Computed values

Within r2SCAN, the 193Ir Mössbauer spectrum of Ru3Ir (Pmmn) is found to have a quadrupole splitting (Ir) of -0.31 mm/s, a field gradient Vzz (Ir) of -1.98 ×10²¹ V/m² and a field gradient's asymmetry (Ir) of 0.15.

Nb_Zr in Ca2O10Si2TiZr (P-1, #2) (at the allowed chemical potentials that minimize its formation energy) was studied in r2SCAN with HSE06 band edges (remark: further charges may be stable), where its formation energy with Fermi level at valence band top (charge +1) equals -3.93 eV and its formation energy with Fermi level at valence band top (charge 0) equals 0.34 eV.

anhydrite (CaO4S) (temperature: 300 K) was studied in r2SCAN, where its four phonon percent of heat carrying phonons scattering equals 15 and its tunnelling percent of conductivity equals 4.

Within r2SCAN, CrNi4 (Immm) is found to have a net magnetic moment of 0.44 μB per atom.

O on F's site in SrCaNF (R3m) (in the growth that favours it most) was studied in r2SCAN with HSE06 band edges (remark: further charges may be stable), where its formation energy with Fermi level at valence band top (charge 0) equals 1.21 eV and its formation energy with Fermi level at valence band top (charge -1) equals 1.86 eV.

Within r2SCAN, Ba2In2Sr (P-3m1, #164) is found to have a field gradient Vzz (In) of -2.35 ×10²¹ V/m², a quadrupole coupling size (In) of 43.9 MHz and a highest NQR line (In) of 7.32 MHz.

Within r2SCAN, O9P3Sc (Cc, #9) (temperature: 300 K) is found to have a lattice thermal conductivity within one 100 nm grain (a) of 1.9 W/(m K), a lattice thermal conductivity within one 100 nm grain (b) of 1.7 W/(m K) and a lattice thermal conductivity within one 100 nm grain (c) of 1.9 W/(m K).

The 197Au Mössbauer spectrum of Mg3Pd2AuIn3 (P-62m) was studied in r2SCAN, where its quadrupole splitting (Au) equals 2.05 mm/s, its field gradient Vzz (Au) equals 19.4 ×10²¹ V/m² and its field gradient's asymmetry (Au) equals 0.00.

Within r2SCAN, AuBPd3 (Amm2, #38) is found to have a field gradient Vzz (Au) of 5.28 ×10²¹ V/m², a field gradient's asymmetry (Au) of 0.60, a quadrupole coupling size (Au) of 69.8 MHz and a highest NQR line (Au) of 36.9 MHz.

the a-Sr0.9Al0.1O1.05/GaN insulator-semiconductor interface was studied in r2SCAN (remark: a learned potential made the glass), where its insulator density equals 4.289 g/cm³ and its insulator's optical permittivity equals 3.281.

Te5Y (Cmcm, #63) was studied in r2SCAN+rVV10, where its daylight through a 10 nm film equals 49 %.

MnRu2Zr (P4/mmm, #123) was studied in r2SCAN with spin–orbit coupling, where its magnetic anisotropy constant equals -0.047 MJ/m³ and its magnetic anisotropy energy equals -0.018 meV per magnetic atom.

Within r2SCAN+rVV10, tetragonal K2HgO2(001) on top of cubic ZnGa2O4(100) is found to have a shortest distance across of 2.84 Å.

Within HSE06 with spin–orbit coupling, CuHfKS3 (Cmcm, #63) is found to have a undoped Seebeck coefficient (900 K) of -16 μV/K.

Within r2SCAN+rVV10, a bilayer with PbFI on top of MoTe2 is found to have an interface dipole of -0.064 eV.

Within r2SCAN, NaNd2O6Os (P21/c, #14) is found to have a quadrupole coupling size (Os) of 86.3 MHz and a highest NQR line (Os) of 43.4 MHz.

Within r2SCAN+rVV10, Ag2GeMgSe4 (I-4, #82) is found to have a rms displacement at 298 K (Ag, c) of 0.204 Å, a rms displacement at 298 K (Ag, perpendicular to c) of 0.215 Å, a rms displacement at 298 K (Mg, c) of 0.140 Å, a rms displacement at 298 K (Mg, perpendicular to c) of 0.150 Å, a rms displacement at 298 K (Ge, c) of 0.114 Å and a rms displacement at 298 K (Ge, perpendicular to c) of 0.115 Å.

Within r2SCAN with spin–orbit coupling, Al4FeMn (P4/mmm, #123) is found to have a magnetic anisotropy constant of -0.47 MJ/m³ and a magnetic anisotropy energy of -0.12 meV per magnetic atom.

Within r2SCAN, Mg5Au2Ga5 (C2/m) is found to have a field gradient Vzz (Au) of 22.1 ×10²¹ V/m², a field gradient's asymmetry (Au) of 0.01, a quadrupole coupling size (Au) of 292 MHz and a highest NQR line (Au) of 146 MHz.

Within r2SCAN, TiTaVRh (P4mm) is found to have an elastic constant (C13) of 134 GPa and an elastic constant (C33) of 310 GPa.

Ba2P (Pnnm, #58) was studied in r2SCAN+rVV10, where its volume equals 45.4 Å³ per atom.

Within r2SCAN with spin–orbit coupling, B2CFe2NY2 (P4mm, #99) is found to have a magnetic anisotropy constant of -0.66 MJ/m³ and a magnetic anisotropy energy of -0.20 meV per magnetic atom.

Cl6Cs2Sb (I41/amd, #141) was studied in r2SCAN+rVV10, where its elastic constant (C33) equals 22.3 GPa.

KNiPaS3 (Cmcm, #63) was studied in r2SCAN shifted to the HSE06 gap, where its direct absorption at 589 nm equals 19 per μm.

B4Ir3Ti (P63/m, #176) was studied in r2SCAN, where its quadrupole coupling size (Ir) equals 219 MHz and its highest NQR line (Ir) equals 125 MHz.

Na2O13W4 (C2/m, #12) was studied in r2SCAN with spin–orbit coupling, where its undoped Seebeck coefficient (third, 900 K) equals -238 μV/K.

Within r2SCAN, α-NaO3V is found to have a rms displacement along one axis at 298 K (Na) of 0.132 Å, a rms displacement along one axis at 298 K (V) of 0.102 Å and a rms displacement along one axis at 298 K (O) of 0.135 Å.

C10H10AuClN2S2 (C2/c, #15) was studied in r2SCAN+rVV10, where its field gradient Vzz (Au) equals -63.1 ×10²¹ V/m² and its field gradient's asymmetry (Au) equals 0.39.

Al5CeCu2 (Immm, #71) was studied in r2SCAN, where its permittivity at 633 nm (ε1) equals 2.9 and its permittivity at 633 nm (ε2) equals 33.

Interstitial Ti in TiSnO3 (P21/m) (in the growth that favours it most) was studied in r2SCAN+rVV10 with HSE06 band edges (remark: further charges may be stable), where its formation energy with Fermi level in mid gap equals 3.63 eV.

Cs2Ni2S4U (C2/m, #12) was studied in r2SCAN, where its mean Bader basin volume (Cs) equals 34.4 Å³, its mean Bader basin volume (Ni) equals 12.8 Å³, its mean Bader basin volume (U) equals 19.4 Å³ and its mean Bader basin volume (S) equals 26.6 Å³.

Al3CeCu (I4mm, #107) was studied in r2SCAN, where its mean Bader basin volume (Ce) equals 21.9 Å³, its mean Bader basin volume (Cu) equals 25.8 Å³ and its mean Bader basin volume (Al) equals 15.8 Å³.